DFT results

Crystal  Case  Functional  Remark  Ru 3d5/2 core-level shift with respect to the substrate line [eV]  Ru 3d5/2 initial-state shift vs. the substrate line [eV]  ΔBE_final(Ru 3d5/2) vs. substrate peak [eV]
clean (110)-oriented RuAl surface  surface Ru atom (bonded to 6 Al and 4 Ru, and to Cl of the adsorbate; 0.1 Å above the adsorbate-free surface's top heavy atom; one of 2 alike) beside intact adsorbed BCl3, surface coverage 1.00 nm⁻²  r2SCAN ΔSCF on r2SCAN+rVV10 geometries  its lab check passed, but had no case like this; at best metastable, as a reacted form is lower  0.01  0.11  -0.10